Calculated properties

crystal; case; functional; remark; result
amorphous SiO2 (4.1 F nm⁻²); ligand transfer F* + HBr → Br* + HF, which hands Br to a top Si atom (originally bonded to 3 O and 1 F), A = 1.45 nm² per surface cell; transition-state theory on rev-vdW-DF2//r2SCAN+rVV10; "r2SCAN+rVV10 missed its lab check on barriers; one patch of a glass that a learned potential made; the surface is metastable, as it has a lower form"; "log10 of the reaction rate per free site (s⁻¹) from the gas at 1 Torr and 150 °C -16.1; log10 of the reaction rate per free site (s⁻¹) from the gas at 1 Torr and 250 °C -12.5; log10 of the reaction rate per free site (s⁻¹) from the gas at 1 Torr and 350 °C -10.1; lg(k/s⁻¹) at 150 °C, reactant already adsorbed -9.8; lg(k/s⁻¹) at 250 °C, reactant already adsorbed -5.8; lg(k/s⁻¹) at 350 °C, reactant already adsorbed -3.0"
dimerized Ge(100)-(2×1) with one terminal Ge-H bond per dimer atom; etch step (*Ge)2(*GeH)Ge• + CCl4(g) → (*Ge)2(*GeH)GeCl + CCl3(g) (the dangling bond taking Cl from CCl4), 1.28 nm² slab model; transition-state theory on HSE06-D3(BJ)//r2SCAN+rVV10 with a ωB97M-V cluster correction; "r2SCAN+rVV10 missed its lab check on barriers; semilocal DFT tends to lower or remove radicals' barriers"; "log10 of the reaction rate per free site in s⁻¹ from the gas phase at 1 Torr and 25 °C 3.2; log10 of the reaction rate per free site in s⁻¹ from the gas phase at 1 Torr and 250 °C 2.7; log10 of the reaction rate per free site in s⁻¹ from the gas phase at 1 Torr and 600 °C 2.7; log10 of the rate constant in s⁻¹ for passage from the adsorbed state through the TS at 25 °C 9.3; log10 of the rate constant in s⁻¹ for passage from the adsorbed state through the TS at 250 °C 10.6; log10 of the rate constant in s⁻¹ for passage from the adsorbed state through the TS at 600 °C 11.4"
dimerized Si(100)-(2×1) with one terminal Si-I bond per dimer atom; etch step (*Si)2(*SiI)SiI + NH3(g) → (*Si)2(*SiI)Si(NH2) + HI(g) (NH3 replacing I), 1.18 nm² slab model; transition-state theory on HSE06-D3(BJ)//r2SCAN+rVV10; "r2SCAN+rVV10 missed its lab check on barriers; a higher saddle may lie on the way; includes the strain of a crowded layer"; "log10 of the reaction rate per free site in s⁻¹ from the gas phase at 1 Torr and 25 °C -9.1; log10 of the reaction rate per free site in s⁻¹ from the gas phase at 1 Torr and 250 °C -4.5; log10 of the reaction rate per free site in s⁻¹ from the gas phase at 1 Torr and 600 °C -2.0; log10 of the rate constant in s⁻¹ for passage from the adsorbed state through the TS at 25 °C -3.3; log10 of the rate constant in s⁻¹ for passage from the adsorbed state through the TS at 250 °C 2.0"
InP(001) 2×2 surface under H coverage; "reaction GaCl3(g) + H* → GaCl2* + HCl(g) (exchange with a surface group; the molecule's Cl atom bonds to the surface group's H atom, and the rest of the molecule stays on the surface) at a surface P atom, one H per dimer, 1.39 nm² cell"; transition-state theory on HSE06-D3(BJ)//r2SCAN+rVV10; "not checked against measurements; the products lie above the transition state; the saddle may be that of another motion"; "log10 of the reaction rate per free site in s⁻¹ from the gas at 1 Torr and 700 °C 3.2; common logarithm of the rate constant in s⁻¹ for the adsorbed reactant to cross the barrier at 400 °C -0.4; common logarithm of the rate constant in s⁻¹ for the adsorbed reactant to cross the barrier at 550 °C 2.1; common logarithm of the rate constant in s⁻¹ for the adsorbed reactant to cross the barrier at 700 °C 3.9"
(0001) facet of LaF3; ligand transfer F* + SOCl2 → Cl* + SOFCl, which hands Cl to a top La atom (originally bonded to 9 F), A = 1.33 nm² per surface cell; transition-state theory on r2SCAN+rVV10; "this method missed its lab check on barriers; a lower path may exist"; "log10 of the reaction rate per free site (s⁻¹) from the gas at 1 Torr and 150 °C -10.3; log10 of the reaction rate per free site (s⁻¹) from the gas at 1 Torr and 250 °C -8.1; log10 of the reaction rate per free site (s⁻¹) from the gas at 1 Torr and 350 °C -6.6; lg(k/s⁻¹) at 150 °C, reactant already adsorbed -6.6; lg(k/s⁻¹) at 250 °C, reactant already adsorbed -2.8; lg(k/s⁻¹) at 350 °C, reactant already adsorbed -0.3"
bare NiO(100); etch step PF3(g) → F (on 1 Ni) + PF2 (on 1 O), which forms POF2, where the POF2 is held as an anion (PF3 breaking its P-F bond), 1.38 nm² cell; transition-state theory on ωB97M-V//r2SCAN+rVV10; "not checked against measurements; no Hubbard U"; "log10 of the reaction rate per free site (s⁻¹) from the gas at 1 Torr and 25 °C -2.7; log10 of the reaction rate per free site (s⁻¹) from the gas at 1 Torr and 250 °C -0.9; log10 of the reaction rate per free site (s⁻¹) from the gas at 1 Torr and 600 °C 0.2; log10 of the kinetic constant in s⁻¹ for going from an intermediate over the transition state at 25 °C -4.7; log10 of the kinetic constant in s⁻¹ for going from an intermediate over the transition state at 250 °C 3.2; log10 of the kinetic constant in s⁻¹ for going from an intermediate over the transition state at 600 °C 7.3"
hydroxyl-covered α-Al2O3(0001) surface bearing 15.3 bridging OH groups nm⁻²; "reaction O-AlMe2* + N2O → O-AlMe(OMe)* + N2 (oxidant's insertion; following O-H* + AlMe3 → O-AlMe2* + CH4; the grafted Al is bonded to one O and one OH of the surface), lateral cell area of 1.37 nm²"; transition-state theory on HSE06-D3(BJ)//r2SCAN+rVV10; not checked against measurements; "log10 of the reaction rate per free site in s⁻¹ from the gas at 1 Torr and 100 °C -18.1; log10 of the reaction rate per free site in s⁻¹ from the gas at 1 Torr and 200 °C -13.7; log10 of the reaction rate per free site in s⁻¹ from the gas at 1 Torr and 300 °C -10.9; log10 of the reaction rate per free site in s⁻¹ from the gas at 1 Torr and 400 °C -8.8; common logarithm of the rate constant in s⁻¹ for the adsorbed reactant to cross the barrier at 100 °C -12.9; common logarithm of the rate constant in s⁻¹ for the adsorbed reactant to cross the barrier at 200 °C -7.6"
otherwise H-terminated Ge(001)-(2×1); "reaction SiH2Cl2(g) → SiH2Cl* + Cl* (dissociative adsorption; SiH2Cl goes to the Ge atom and Cl to the Sn atom) at neighbouring atoms of two dimers in one row (bare Ge and bare Sn), lateral cell area of 2.56 nm²"; transition-state theory on rev-vdW-DF2//r2SCAN+rVV10; r2SCAN+rVV10 missed its lab check on barriers; "log10 of the reaction rate per free site in s⁻¹ from the gas at 1 Torr and 300 °C -0.5; log10 of the reaction rate per free site in s⁻¹ from the gas at 1 Torr and 400 °C -0.2; log10 of the reaction rate per free site in s⁻¹ from the gas at 1 Torr and 500 °C 0.0; common logarithm of the rate constant in s⁻¹ for the adsorbed reactant to cross the barrier at 300 °C 7.2; common logarithm of the rate constant in s⁻¹ for the adsorbed reactant to cross the barrier at 400 °C 7.9; common logarithm of the rate constant in s⁻¹ for the adsorbed reactant to cross the barrier at 500 °C 8.4"
H-terminated diamond(100)-(2×1), one H per dimer atom; etch step (*C)2(*CH)CH + NF2(g) → (*C)2(*CH)C• + NHF2(g) (NF2• taking H), 1.01 nm² slab model; transition-state theory on HSE06-D3(BJ)//r2SCAN+rVV10 with a CCSD(T) cluster correction; "this method missed its lab check on barriers; semilocal DFT tends to lower or remove radicals' barriers; the products lie above the transition state"; "log10 of the reaction rate per free site in s⁻¹ from the gas phase at 1 Torr and 25 °C -15.6; log10 of the reaction rate per free site in s⁻¹ from the gas phase at 1 Torr and 250 °C -7.9; log10 of the reaction rate per free site in s⁻¹ from the gas phase at 1 Torr and 600 °C -3.6; log10 of the rate constant in s⁻¹ for passage from the adsorbed state through the TS at 25 °C -6.9"
(10-10) facet of LaCl3; ligand transfer Cl* + Zn(C2H5)2 → C2H5* + ZnCl(C2H5), which hands C2H5 to a top La atom (originally bonded to 8 Cl), A = 1.96 nm² per surface cell; transition-state theory on r2SCAN+rVV10; "this method missed its lab check on barriers; a lower path may exist; the products lie above the transition state"; "log10 of the reaction rate per free site (s⁻¹) from the gas at 1 Torr and 150 °C -4.7; log10 of the reaction rate per free site (s⁻¹) from the gas at 1 Torr and 250 °C -3.6; log10 of the reaction rate per free site (s⁻¹) from the gas at 1 Torr and 350 °C -2.9; lg(k/s⁻¹) at 150 °C, reactant already adsorbed -2.0; lg(k/s⁻¹) at 250 °C, reactant already adsorbed 0.9; lg(k/s⁻¹) at 350 °C, reactant already adsorbed 2.9"
anatase TiO2(101) with a fluorinated surface of 5.2 terminal and 5.2 bridging F per nm²; etch step *TiF2 + HCl(g) → *TiF2-Cl + H (on 1 O) (HCl splitting its H-Cl bond), 1.16 nm² slab model; transition-state theory on rev-vdW-DF2//r2SCAN+rVV10; not checked against measurements; "log10 of the reaction rate per free site in s⁻¹ from the gas phase at 1 Torr and 25 °C -17.3; log10 of the reaction rate per free site in s⁻¹ from the gas phase at 1 Torr and 250 °C -8.9; log10 of the reaction rate per free site in s⁻¹ from the gas phase at 1 Torr and 600 °C -4.3; log10 of the rate constant in s⁻¹ for passage from the adsorbed state through the TS at 25 °C -10.9; log10 of the rate constant in s⁻¹ for passage from the adsorbed state through the TS at 250 °C -1.8"
H-covered 3C-SiC(001)(2×1); reaction AlCH3(g) + H* → AlH(CH3)* (insertion in a surface bond) at a surface Si atom, lateral cell area of 1.52 nm²; transition-state theory on HSE06-D3(BJ)//r2SCAN+rVV10; not checked against measurements; "log10 of the reaction rate per free site in s⁻¹ from the gas at 1 Torr and 1100 °C 1.9; log10 of the reaction rate per free site in s⁻¹ from the gas at 1 Torr and 1350 °C 2.1; log10 of the reaction rate per free site in s⁻¹ from the gas at 1 Torr and 1600 °C 2.3; common logarithm of the rate constant in s⁻¹ for the adsorbed reactant to cross the barrier at 1100 °C 9.7; common logarithm of the rate constant in s⁻¹ for the adsorbed reactant to cross the barrier at 1350 °C 10.2; common logarithm of the rate constant in s⁻¹ for the adsorbed reactant to cross the barrier at 1600 °C 10.5"
Si0.5Ge0.5(100)-(2×1):H (one H per dimer atom); etch step (*Ge)(*Si)(*SiH)GeH + HF(g) → (*Ge)(*Si)GeHF + *SiH2 (HF breaking the Ge-Si dimer bond), at the reacting Ge, whose initial neighbours H, Si, Si and Ge sit at 1.54, 2.40, 2.46 and 2.44 Å, with cleavage of the 2.46 Å bond, lateral cell area 1.22 nm²; transition-state theory on RPBE//r2SCAN+rVV10; "r2SCAN+rVV10 missed its lab check on barriers; one random arrangement of the alloy"; "log10 of the reaction rate per free site in s⁻¹ from the gas phase at 1 Torr and 25 °C -21.0; log10 of the reaction rate per free site in s⁻¹ from the gas phase at 1 Torr and 250 °C -10.4; log10 of the reaction rate per free site in s⁻¹ from the gas phase at 1 Torr and 600 °C -4.7"
hydroxylated bixbyite In2O3(111), with 3.4 bridging OH per nm²; "reaction O-ZnMe* + H2O → O-Zn(OH)* + CH4 (co-reactant's ligand exchange; following O-H* + ZnMe2 → O-ZnMe* + CH4; the grafted Zn is bonded to one O and one OH of the surface), 1.78 nm² cell"; transition-state theory on HSE06-D3(BJ)//r2SCAN+rVV10; r2SCAN+rVV10 missed its lab check on barriers; "log10 of the reaction rate per free site in s⁻¹ from the gas at 1 Torr and 200 °C -2.7; log10 of the reaction rate per free site in s⁻¹ from the gas at 1 Torr and 300 °C -1.9; log10 of the reaction rate per free site in s⁻¹ from the gas at 1 Torr and 400 °C -1.4; common logarithm of the rate constant in s⁻¹ for the adsorbed reactant to cross the barrier at 100 °C -5.4; common logarithm of the rate constant in s⁻¹ for the adsorbed reactant to cross the barrier at 200 °C -1.6; common logarithm of the rate constant in s⁻¹ for the adsorbed reactant to cross the barrier at 300 °C 0.9"
adsorbate-free Cu(111); reaction SiHMe3 → SiMe3* + H* (dissociative adsorption), lateral cell area of 0.88 nm²; transition-state theory on RPBE//r2SCAN+rVV10; r2SCAN+rVV10 missed its lab check on barriers; "log10 of the reaction rate per free site in s⁻¹ from the gas at 1 Torr and 100 °C -9.2; log10 of the reaction rate per free site in s⁻¹ from the gas at 1 Torr and 200 °C -7.0; log10 of the reaction rate per free site in s⁻¹ from the gas at 1 Torr and 300 °C -5.6; log10 of the reaction rate per free site in s⁻¹ from the gas at 1 Torr and 400 °C -4.5"
(110)-oriented GaP with a clean surface; etch step CH2F2(g) → CH2F (on 1 P) + F (on 1 Ga) (CH2F2 breaking its C-F bond), A = 1.25 nm² per surface cell; transition-state theory on rev-vdW-DF2//r2SCAN+rVV10; not checked against measurements; "log10 of the reaction rate per free site (s⁻¹) from the gas at 1 Torr and 25 °C -8.2; log10 of the reaction rate per free site (s⁻¹) from the gas at 1 Torr and 250 °C -4.0; log10 of the reaction rate per free site (s⁻¹) from the gas at 1 Torr and 600 °C -1.6; lg(k/s⁻¹) at 25 °C, reactant already adsorbed -1.9; lg(k/s⁻¹) at 250 °C, reactant already adsorbed 4.0; lg(k/s⁻¹) at 600 °C, reactant already adsorbed 7.1"
clean surface of amorphous HfO2; ligand transfer O* + CF4 → O-CF3* + F*, which hands F to a top Hf atom (originally bonded to 5 O), A = 1.19 nm² per surface cell; transition-state theory on RPBE//r2SCAN+rVV10; "not checked against measurements; a lower path may exist; one patch of a glass that a learned potential made"; "log10 of the reaction rate per free site (s⁻¹) from the gas at 1 Torr and 150 °C -21.1; log10 of the reaction rate per free site (s⁻¹) from the gas at 1 Torr and 250 °C -16.6; log10 of the reaction rate per free site (s⁻¹) from the gas at 1 Torr and 350 °C -13.6"
a-Si2N2O with coverages of 1.7 nm⁻² for NH2, 3.4 nm⁻² for OH and 3.4 nm⁻² for NH; "etch step (*O)2Si(OH)2 + H2O(g) → (*O)Si(OH)3 + *OH (H2O breaking the Si-O back bond, with a neighbouring group of the surface as the proton's relay; once the site has reacted with 1 H2O), initial d(Si-O) = 1.60, 1.63, 1.63, 1.63 Å at the reacting Si, 1.63 Å bond broken, cell area 1.18 nm²"; transition-state theory on r2SCAN+rVV10; "this method missed its lab check on barriers; its edge-sharing tetrahedra may be unusually reactive; one patch of a glass that a learned potential made; one site of one small amorphous model; the surface is metastable, as it has a lower form"; "log10 of the reaction rate per free site in s⁻¹ from the gas phase at 1 Torr and 250 °C -1.4; log10 of the reaction rate per free site in s⁻¹ from the gas phase at 1 Torr and 600 °C 0.0; log10 of the rate constant in s⁻¹ for passage from the adsorbed state through the TS at 25 °C -5.0; log10 of the rate constant in s⁻¹ for passage from the adsorbed state through the TS at 250 °C 2.7; log10 of the rate constant in s⁻¹ for passage from the adsorbed state through the TS at 600 °C 6.8"
adsorbate-free GaAs(001)-β2(2×4); "reaction Si2H6(g) → SiH3* + SiH3* (dissociative adsorption; SiH3 goes to the Ga atom and SiH3 to the As atom) at a threefold atom at the trench's edge and the dimer atom that it bears (bare Ga and bare As), lateral cell area of 2.55 nm²"; transition-state theory on r2SCAN+rVV10; this method missed its lab check on barriers; "log10 of the reaction rate per free site in s⁻¹ from the gas at 1 Torr and 400 °C -4.9; log10 of the reaction rate per free site in s⁻¹ from the gas at 1 Torr and 550 °C -3.6; log10 of the reaction rate per free site in s⁻¹ from the gas at 1 Torr and 700 °C -2.7; common logarithm of the rate constant in s⁻¹ for the adsorbed reactant to cross the barrier at 400 °C 1.6; common logarithm of the rate constant in s⁻¹ for the adsorbed reactant to cross the barrier at 550 °C 3.6; common logarithm of the rate constant in s⁻¹ for the adsorbed reactant to cross the barrier at 700 °C 5.0"
hydroxylated rutile SnO2(110) with 4.7 terminal OH and 4.7 bridging OH per nm²; reaction OH* + HCOOH → O2CH* + H2O (surface group's replacement), lateral cell area of 1.29 nm²; transition-state theory on HSE06-D3(BJ)//r2SCAN+rVV10; "not checked against measurements; sensitive to the slab's thickness"; "log10 of the reaction rate per free site in s⁻¹ from the gas at 1 Torr and 100 °C -4.7; log10 of the reaction rate per free site in s⁻¹ from the gas at 1 Torr and 200 °C -3.6; log10 of the reaction rate per free site in s⁻¹ from the gas at 1 Torr and 300 °C -2.9; log10 of the reaction rate per free site in s⁻¹ from the gas at 1 Torr and 400 °C -2.4; common logarithm of the rate constant in s⁻¹ for the adsorbed reactant to cross the barrier at 100 °C -3.3; common logarithm of the rate constant in s⁻¹ for the adsorbed reactant to cross the barrier at 200 °C -0.1"
NH2/NH-terminated β-Si3N4(0001) (6.0 and 6.0 nm⁻², respectively); "reaction N-Zr(C5H5)(NH2)2* + NH3 → N-Zr(NH2)3* + CpH (co-reactant's ligand exchange; following N-H* + ZrCp(NMe2)3 → N-Zr(C5H5)(NMe2)2* + HNMe2 and then N-Zr(C5H5)(NMe2)2* + NH3 → N-Zr(C5H5)(NH2)(NMe2)* + HNMe2 and then N-Zr(C5H5)(NH2)(NMe2)* + NH3 → N-Zr(C5H5)(NH2)2* + HNMe2; the grafted Zr is bonded to one NH of the surface), lateral cell size 1.50 nm²"; transition-state theory on HSE06-D3(BJ)//r2SCAN+rVV10 with a ωB97M-V cluster correction; "r2SCAN+rVV10 missed its lab check on barriers; a higher saddle may lie on the way"; "log10 of the reaction rate per free site (s⁻¹) from the gas phase at 1 Torr and 100 °C -16.7; log10 of the reaction rate per free site (s⁻¹) from the gas phase at 1 Torr and 200 °C -12.5; log10 of the reaction rate per free site (s⁻¹) from the gas phase at 1 Torr and 300 °C -9.8; log10 of the reaction rate per free site (s⁻¹) from the gas phase at 1 Torr and 400 °C -7.9; lg(k/s⁻¹) for passage over the barrier from the adsorbed state at 100 °C -13.9; lg(k/s⁻¹) for passage over the barrier from the adsorbed state at 200 °C -7.9"
H-capped (2×2) In0.5Ga0.5P(001); "reaction Zn(C2H5)2(g) + H* → ZnC2H5* + C2H6(g) (exchange with a surface group; the molecule's C atom bonds to the surface group's H atom, and the rest of the molecule stays on the surface) at a surface P atom, one H per dimer, 1.28 nm² cell"; transition-state theory on RPBE//r2SCAN+rVV10; "not checked against measurements; one random arrangement of the alloy"; "log10 of the reaction rate per free site (s⁻¹) from the gas phase at 1 Torr and 400 °C -6.6; log10 of the reaction rate per free site (s⁻¹) from the gas phase at 1 Torr and 550 °C -5.1; log10 of the reaction rate per free site (s⁻¹) from the gas phase at 1 Torr and 700 °C -4.0"
bare WO3(001) slab of the monoclinic polymorph; reaction MeOH → OMe* + H* (dissociative adsorption), lateral cell area of 1.08 nm²; transition-state theory on HSE06-D3(BJ)//r2SCAN+rVV10; "r2SCAN+rVV10 missed its lab check on barriers; the saddle may be that of another motion"; "log10 of the reaction rate per free site in s⁻¹ from the gas at 1 Torr and 200 °C -1.9; log10 of the reaction rate per free site in s⁻¹ from the gas at 1 Torr and 300 °C -1.4; log10 of the reaction rate per free site in s⁻¹ from the gas at 1 Torr and 400 °C -1.1; common logarithm of the rate constant in s⁻¹ for the adsorbed reactant to cross the barrier at 100 °C -4.3; common logarithm of the rate constant in s⁻¹ for the adsorbed reactant to cross the barrier at 200 °C -0.7; common logarithm of the rate constant in s⁻¹ for the adsorbed reactant to cross the barrier at 300 °C 1.6"
bare monoclinic ZrO2(-111); ligand transfer O* + CF4 → O-CF3* + F*, which hands F to a top Zr atom (originally bonded to 6 O), 1.33 nm² cell; transition-state theory on ωB97M-V//r2SCAN+rVV10; not checked against measurements; "log10 of the reaction rate per free site (s⁻¹) from the gas at 1 Torr and 150 °C -21.3; log10 of the reaction rate per free site (s⁻¹) from the gas at 1 Torr and 250 °C -16.8; log10 of the reaction rate per free site (s⁻¹) from the gas at 1 Torr and 350 °C -13.7; lg(k/s⁻¹) at 150 °C, reactant already adsorbed -14.7; lg(k/s⁻¹) at 250 °C, reactant already adsorbed -9.6; lg(k/s⁻¹) at 350 °C, reactant already adsorbed -6.1"
adsorbate-free Pt(111); reaction NH3 → NH2* + H* (dissociative adsorption), lateral cell area of 1.07 nm²; transition-state theory on r2SCAN+rVV10; "this method missed its lab check on barriers; its electronic state is in doubt"; "log10 of the reaction rate per free site in s⁻¹ from the gas at 1 Torr and 400 °C 2.5; common logarithm of the rate constant in s⁻¹ for the adsorbed reactant to cross the barrier at 100 °C -3.7; common logarithm of the rate constant in s⁻¹ for the adsorbed reactant to cross the barrier at 200 °C -0.3; common logarithm of the rate constant in s⁻¹ for the adsorbed reactant to cross the barrier at 300 °C 2.0; common logarithm of the rate constant in s⁻¹ for the adsorbed reactant to cross the barrier at 400 °C 3.6"
hydroxyl-terminated β-Ga2O3(010), 5.8 terminal OH and 5.8 bridging OH per nm²; "reaction O-GaMe2* + H2O2 → O-GaMe(OMe)* + H2O (oxidant's insertion; following O-H* + GaMe3 → O-GaMe2* + CH4; the grafted Ga is bonded to one O and one OH of the surface), lateral cell area of 1.37 nm²"; transition-state theory on RPBE//r2SCAN+rVV10; not checked against measurements; "log10 of the reaction rate per free site in s⁻¹ from the gas at 1 Torr and 100 °C -11.5; log10 of the reaction rate per free site in s⁻¹ from the gas at 1 Torr and 200 °C -8.9; log10 of the reaction rate per free site in s⁻¹ from the gas at 1 Torr and 300 °C -7.2; log10 of the reaction rate per free site in s⁻¹ from the gas at 1 Torr and 400 °C -6.0; common logarithm of the rate constant in s⁻¹ for the adsorbed reactant to cross the barrier at 100 °C -0.9"
(100) facet of HfF4; ligand transfer F* + SnCl4 → Cl* + SnFCl3, which hands Cl to a top Hf atom (originally bonded to 6 F), A = 1.52 nm² per surface cell; transition-state theory on RPBE//r2SCAN+rVV10; "r2SCAN+rVV10 missed its lab check on barriers; a higher saddle may lie on the way"; "log10 of the reaction rate per free site (s⁻¹) from the gas at 1 Torr and 150 °C -13.6; log10 of the reaction rate per free site (s⁻¹) from the gas at 1 Torr and 250 °C -11.0; log10 of the reaction rate per free site (s⁻¹) from the gas at 1 Torr and 350 °C -9.2"
bare AlSb(110) surface; "reaction H2O(g) → OH* + H* (dissociative adsorption; OH goes to the Al atom and H to the Sb atom) at two bonded surface atoms (bare Al and bare Sb), lateral cell area of 1.61 nm²"; transition-state theory on RPBE//r2SCAN+rVV10; r2SCAN+rVV10 missed its lab check on barriers; "log10 of the reaction rate per free site in s⁻¹ from the gas at 1 Torr and 400 °C 0.8; log10 of the reaction rate per free site in s⁻¹ from the gas at 1 Torr and 550 °C 1.2; log10 of the reaction rate per free site in s⁻¹ from the gas at 1 Torr and 700 °C 1.5; common logarithm of the rate constant in s⁻¹ for the adsorbed reactant to cross the barrier at 400 °C 6.7; common logarithm of the rate constant in s⁻¹ for the adsorbed reactant to cross the barrier at 550 °C 7.9; common logarithm of the rate constant in s⁻¹ for the adsorbed reactant to cross the barrier at 700 °C 8.7"
bare GaAs(110) surface; "reaction AsH3(g) → AsH2* + H* (dissociative adsorption; AsH2 goes to the In atom and H to the As atom) at two bonded surface atoms (bare In and bare As), lateral cell area of 1.35 nm²"; transition-state theory on HSE06-D3(BJ)//r2SCAN+rVV10; r2SCAN+rVV10 missed its lab check on barriers; "log10 of the reaction rate per free site in s⁻¹ from the gas at 1 Torr and 400 °C -1.5; log10 of the reaction rate per free site in s⁻¹ from the gas at 1 Torr and 550 °C -0.7; log10 of the reaction rate per free site in s⁻¹ from the gas at 1 Torr and 700 °C -0.1; common logarithm of the rate constant in s⁻¹ for the adsorbed reactant to cross the barrier at 400 °C 3.1; common logarithm of the rate constant in s⁻¹ for the adsorbed reactant to cross the barrier at 550 °C 4.8; common logarithm of the rate constant in s⁻¹ for the adsorbed reactant to cross the barrier at 700 °C 6.0"